Within r2SCAN ΔSCF on r2SCAN+rVV10 geometries, a surface O atom (bonded to 3 Hf, and to Ge of the adsorbate; 1.0 Å below the adsorbate-free surface's top heavy atom) beside intact adsorbed GeCl4 on hydroxylated monoclinic HfO2(-111), with 2.3 terminal OH and 2.3 bridging OH per nm² (coverage 0.76 per nm²) (remark: its lab check passed, but had no case like this; at best metastable, as a reacted form is lower) is found to have an O 1s core-level binding energy (CLBE, from the surface's pre-adsorption vacuum level, aligned to one measured peak) of 535.58 eV, an O 1s binding energy shift relative to the substrate peak of 0.37 eV, an O 1s core-level shift excluding final-state screening, relative to the same line of the substrate of 0.43 eV and a final-state contribution to the O 1s core-level shift relative to the substrate peak of -0.06 eV.

Within PBEsol ΔSCF on r2SCAN+rVV10 geometries, an O atom (in C2H7O3Si; bonded to 2 O) of the adsorbed product of the step O-SiHMe2* + O3 → O-SiMe2(OOOH)* (earlier: SiH2Me2 binds at O-H and loses H as H2) on silanol-terminated SiO2 (α-cristobalite, (101) face) with 4.9 single ≡Si–OH sites per nm² (surface coverage 0.61 nm⁻²) (remark: its lab check passed, but had no case like this; the product may have lower forms; less sure, as electrons probably drifted into a level that the hole pulls down) is found to have an O 1s core-level binding energy (CLBE, from the surface's pre-adsorption vacuum level, aligned to one measured peak) of 540.70 eV and an O 1s binding energy shift relative to the substrate peak of 2.75 eV.